molybdenum silicide Mo3Si (Pm-3n, #223), S at an interstitial site (S_i), in 1 bar H2S + 1 bar H2, provided no compound precipitates
functional: DFT-r2SCAN
remark: not checked against measurements
base-10 logarithm of the solid solubility of sulfur at 100 °C in atoms per matrix atom: -81.2
base-10 logarithm of the solid solubility of sulfur at 400 °C in atoms per matrix atom: -45.9
base-10 logarithm of the solid solubility of sulfur at 800 °C in atoms per matrix atom: -29.4

Ta (Im-3m), interstitial S, under 1 bar each of H2S and H2, if no compound forms
functional: r2SCAN+rVV10 on rescaled r2SCAN geometries
remark: not checked against measurements; beyond the dilute limit, so only a formal value
base-10 logarithm of the solid solubility of sulfur at 100 °C in atoms per matrix atom: 3.0
base-10 logarithm of the solid solubility of sulfur at 400 °C in atoms per matrix atom: 0.6
base-10 logarithm of the solid solubility of sulfur at 800 °C in atoms per matrix atom: -0.4